r2SCAN run on LiMg2Ag2 (I4/mmm) finished: mass per unit volume = 5.02 g/cc, E_compound − E_competing phases = 44 meV atom⁻¹, atomization energy per atom = 2.30 eV/atom, total density of states (TDOS) at EF = 0.31 per eV per atom
r2SCAN run on Fe7Pt6 (R-3m) finished: mass per unit volume = 14.74 g/cc, E_compound − E_competing phases = 129 meV atom⁻¹, atomization energy per atom = 5.33 eV/atom, total density of states (TDOS) at EF = 0.52 per eV per atom
r2SCANh run on La7InAl7VO24 (P1) finished: mass per unit volume = 6.34 g/cc, E_compound − E_competing phases = 93 meV atom⁻¹
r2SCAN+U run on V2SiO4 (Fd-3m) finished: mass per unit volume = 4.61 g/cc, E_compound − E_competing phases = -43 meV atom⁻¹
r2SCAN run on La3Tl (Pm-3m) finished: mass per unit volume = 7.88 g/cc, E_compound − E_competing phases = 3 meV atom⁻¹, atomization energy per atom = 3.79 eV/atom, total density of states (TDOS) at EF = 1.13 per eV per atom
r2SCAN run on MgRh3B2 (P6/mmm) finished: mass per unit volume = 7.86 g/cc, E_compound − E_competing phases = 23 meV atom⁻¹, atomization energy per atom = 5.58 eV/atom, total density of states (TDOS) at EF = 0.17 per eV per atom
revTPSS run on Ca3Pd4Bi8 (Pbam) finished: mass per unit volume = 9.64 g/cc, total density of states (TDOS) at EF = 0.39 per eV per atom
r2SCAN+rVV10 run on wurtzite-derived Zn2PN3 finished: mass per unit volume = 5.44 g/cc, E_compound − E_competing phases = -207 meV atom⁻¹, atomization energy per atom = 4.15 eV/atom
r2SCAN run on BaTi6O13 (P-1) finished: mass per unit volume = 4.56 g/cc, E_compound − E_competing phases = 1 meV atom⁻¹, atomization energy per atom = 6.72 eV/atom
r2SCAN run on YPdSn (Pnma) finished: mass per unit volume = 7.87 g/cc, E_compound − E_competing phases = -53 meV atom⁻¹, atomization energy per atom = 4.80 eV/atom, total density of states (TDOS) at EF = 0.43 per eV per atom
PBEsol run on V2Al5Ge5 (Cmcm) finished: mass per unit volume = 5.13 g/cc, E_compound − E_competing phases = -15 meV atom⁻¹, total density of states (TDOS) at EF = 0.30 per eV per atom
r2SCAN run on Ba4(CN2)N2 (Pnma) finished: mass per unit volume = 5.18 g/cc, E_compound − E_competing phases = -3 meV atom⁻¹, atomization energy per atom = 4.65 eV/atom
r2SCAN+rVV10 run on Rb12O3Br5 (P-62m) finished: mass per unit volume = 3.40 g/cc, E_compound − E_competing phases = 28 meV atom⁻¹, atomization energy per atom = 2.78 eV/atom, total density of states (TDOS) at EF = 0.11 per eV per atom
r2SCAN+rVV10 run on Pr3GaO6 (Cmc21) finished: mass per unit volume = 6.42 g/cc, E_compound − E_competing phases = -2 meV atom⁻¹
r2SCAN run on Hg3TeS2 (Cc) finished: mass per unit volume = 7.60 g/cc, E_compound − E_competing phases = 37 meV atom⁻¹, atomization energy per atom = 1.78 eV/atom, total density of states (TDOS) at EF = 0.00 per eV per atom
r2SCAN run on MgB2C2 (I4/mcm) finished: mass per unit volume = 2.55 g/cc, E_compound − E_competing phases = 150 meV atom⁻¹, atomization energy per atom = 5.94 eV/atom
r2SCAN run on LiNiO2 (C2/m) finished: mass per unit volume = 4.89 g/cc, E_compound − E_competing phases = 18 meV atom⁻¹, atomization energy per atom = 4.52 eV/atom, total density of states (TDOS) at EF = 0.14 per eV per atom [experimental value: LiNiO2 (R-3m): density 4.78 g/cm³]
r2SCAN run on LaMg3Ru (P21/m) finished: mass per unit volume = 4.47 g/cc, E_compound − E_competing phases = 37 meV atom⁻¹, atomization energy per atom = 3.22 eV/atom, total density of states (TDOS) at EF = 0.58 per eV per atom
r2SCAN run on LiScO2 (I41/amd) finished: mass per unit volume = 3.44 g/cc, E_compound − E_competing phases = -68 meV atom⁻¹, atomization energy per atom = 6.06 eV/atom
PBEsol run on MnAl2 (I4/mmm) finished: mass per unit volume = 4.63 g/cc, E_compound − E_competing phases = 47 meV atom⁻¹, total density of states (TDOS) at EF = 0.53 per eV per atom
r2SCAN run on KMgAs (P4/nmm) finished: mass per unit volume = 2.87 g/cc, E_compound − E_competing phases = -123 meV atom⁻¹, atomization energy per atom = 2.66 eV/atom
r2SCAN+rVV10 run on Cu2ZnGeTe3Se (Cm) finished: mass per unit volume = 5.95 g/cc, E_compound − E_competing phases = 44 meV atom⁻¹, atomization energy per atom = 3.27 eV/atom
r2SCAN+rVV10 run on Pb27Sn8MoTe36 (Pmm2) finished: mass per unit volume = 7.75 g/cc, E_compound − E_competing phases = 34 meV atom⁻¹, atomization energy per atom = 3.29 eV/atom, total density of states (TDOS) at EF = 0.09 per eV per atom
r2SCAN+rVV10 run on PbZnB2O5 (C2) finished: mass per unit volume = 5.77 g/cc, atomization energy per atom = 5.64 eV/atom